DFT (PBEsol) run on Nb in Im-3m, sheared along [001] on (110), cell otherwise free to relax (remark: not checked against measurements; in r2SCAN an instability sets in before the peak) finished: shear strain (engineering) at peak stress = 38.5 %